Task: estimate the PET-OMat-S (machine-learned potential) result for ScInGaAl2N5 (Cm).
Answer: ΔEf -0.95 eV per atom

Task: estimate the HSE03 result for the GaInAsBi (11-20) surface (P3m1) (4.3 Å film).
Answer: calculated band gap Eg 1.81 eV